At the HSE06 level, a La atom occupying an Al lattice site in α-aluminium oxide [R-3c] (neutral, La relaxed off-center) shows an on-site force constant of La along the softest direction of 15.6 eV/Å², an intermediate principal value of the onsite force-constant tensor Φ_ii of the lanthanum atom of 36.0 eV/Å² and a maximum principal value of the onsite force-constant tensor Φ_ii of the lanthanum atom of 36.0 eV/Å².